Selenium-site arsenic (site 8 of 8) in Zn5Pb5Se8Te2 (space group #1) (site fraction 1/16) was studied in BEEF-vdW (remark: doubtful: it includes the strain energy of another functional's geometry), where its ΔE_sub equals 1.66 eV.
Phosphorus-site germanium (site 3 of 4) in AlIn5P4As2 (space group #6) (site fraction 1/16) was studied in r²SCAN+D3(BJ)+SOC (remark: doubtful: it includes the strain energy of another functional's geometry), where its ΔE_sub equals 1.67 eV.
Within PBEsol, sulfur-site antimony in ordered BeS0.5Se0.5 (space group #122) (site fraction 1/8) is found to have a ΔE_sub of 3.89 eV.
Tin-site lead in Ba4CaAl5Sn intermetallic (space group #187) (site fraction 1/4) was studied in r²SCAN+rVV10, where its ΔE_sub equals 0.12 eV.
Aluminum-site silicon (site 4 of 4) in Ta2NbAl9 intermetallic (space group #139) (site fraction 1/36) was studied in r²SCAN+rVV10 (remark: doubtful: it includes the strain energy of another functional's geometry), where its ΔE_sub equals 0.46 eV.
Within SevenNet-l3i5 (machine-learned potential), fluorine-site oxygen (2-fold site) in Zn2SiF8 (space group #12) (site fraction 1/24) is found to have a ΔE_sub of 3.23 eV.
Molybdenum-site ruthenium in MoB (molybdenum monoboride) (space group #15) (site fraction 1/14) was studied in PBEsol, where its ΔE_sub equals 0.93 eV.
Within r²SCAN+SOC, As substituting for Te in Hg3Se2Te (space group Pmm2) (1 in 4) (remark: doubtful: it includes the strain energy of another functional's geometry) is found to have a ΔE_sub of 0.90 eV.